Pt₃Se₄Te₂ in C2/m, No. 12 (external pressure of 0.5 GPa) was studied in PBEsol, where its calculated band-gap energy equals 0.00 eV.
As measured, AgSbTe2 (Fm-3m) has a formation enthalpy of -44.5 kJ/mol (298 K, EMF). L10 silver antimony ditelluride was studied in PBEsol+D3(BJ) (remark: doubtful: it includes the strain energy of another functional's geometry), where its E_f equals 0.03 eV/atom.
HfSnW₂N₄O₄ in Cm, No. 8 was studied in PET-OMat-S (machine-learned potential), where its lowest Γ-point phonon frequency excluding acoustic modes (imaginary reported as negative) equals 55.46 cm-1.
Mn₂SeTe in P-6m2, No. 187 was studied in PBEsol (remark: not the ground state), where its volume per atom equals 19.3 Å^3/atom.